DFT results

bare CoSi2(111), ending in a Si-Co-Si trilayer, surface Co atom (bonded to 7 Si, and to C of the adsorbate; 0.4 Å below the adsorbate-free surface's top heavy atom) beside reacted EtCOOH (split into C3H5O (on Co and Si) and OH (on Si)), coverage 0.91 per nm² by r2SCAN ΔSCF on r2SCAN+rVV10 geometries (remark: its lab check passed, but had no case like this; its calibration, in a metal, may not carry over; other products may be lower) -> Co 2p3/2 XPS peak position on a Fermi-referenced binding-energy scale calibrated with one measured line 778.94 eV
the gas-phase dissociative electron attachment e⁻ + SiH(OH)2 → SiH(OH)⁻ + OH by PBE0-D3(BJ)//ωB97X-D3(BJ) (remark: not checked against measurements) -> E$_{th}$ (thermochemical, 0 K) 3.53 eV
gas-phase reaction Ru(iPr-amd)3 + H2O → Ru(OH)(iPr-amd)2 + HiPr-amd, iPr-amd: N,N'-diisopropylacetamidinato by PBE0-D3(BJ) (remark: not checked against measurements) -> molar enthalpy of reaction, Δ_rH_m, at 298 K 93.0 kJ/mol, entropy change of the reaction at 298 K and 1 bar 96 J/(mol K)
gaseous 2-C4F6, name: hexafluoro-2-butyne by B2GP-PLYP-D3(BJ)//ωB97X-D3(BJ) (remark: not checked against measurements) -> VDE (anion) 2.35 eV
β-Si$_3$N$_4$(0001) bearing 6.0 NH$_2$ groups and 6.0 NH groups per nm², reaction N-H* + N-Hf(NMe2)3* → (N)2Hf(NMe2)2* + HNMe2 (later ligand exchange; following N-H* + Hf(NMe2)4 → N-Hf(NMe2)3* + HNMe2; the grafted Hf is bonded to one NH and one NH2 of the surface), 1.50 nm² surface cell by transition-state theory on HSE06-D3(BJ)//r2SCAN+rVV10 (remark: r2SCAN+rVV10 missed its lab check on barriers; the products lie above the transition state) -> log k (base 10, s⁻¹), 100 °C 4.8, log k (base 10, s⁻¹), 200 °C 6.4, log k (base 10, s⁻¹), 300 °C 7.5, log k (base 10, s⁻¹), 400 °C 8.3
clean strained Ge(001)-(2×1), ε$_∥$ = +1.5%, reaction BH3(g) → BH2* + H* (dissociative adsorption) at the two atoms of one dimer (bare Ge and bare Ge), 2.64 nm² surface cell by RPBE//r2SCAN+rVV10 (remark: not checked against measurements) -> adsorption energy before reaction (negative if bound) -0.90 eV
reaction MoH(cyclo[CCHCHCHCH])(CO)3* → MoH(CO)3* + cyclo[CCHCHCHCH]* on Mo(110) by harmonic transition-state theory on RPBE//rev-vdW-DF2 (remark: the barrier may be far too high, as the path may not begin at the reactant's lowest pose) -> log10 of the forward rate constant in s⁻¹ at 200 °C 6.7, log10 of the forward rate constant in s⁻¹ at 300 °C 7.8, log10 of the forward rate constant in s⁻¹ at 400 °C 8.6, log₁₀(k_−1/s⁻¹), reverse step, per site with θ = 1 for each reacting adsorbate, T = 300 °C 5.0
a shorted capacitor of polar (Pca21) Hf0.5Zr0.5O2 (001) between Zr-ended ZrN(111) electrodes, 8 cation planes thick, ordered alloy, rock-salt ZrN strained to fit the film, abrupt single-domain model, polarization counted from cubic fluorite by r2SCAN+rVV10 (remark: the same calculation in HSE06 missed its lab check; the electrode is strained by up to 6.7%; a band edge is near the Fermi level in r2SCAN+rVV10, so carriers may spill into the film) -> electron injection barrier at the electrode from which the polarization points away 0.87 eV, electron Schottky barrier height with polarization pointing toward the interface 0.17 eV, depth of the valence-band maximum below the electrode Fermi level (P away from the interface) 3.72 eV, E$_F$ − E$_V$ at the interface that the polarisation points towards 4.41 eV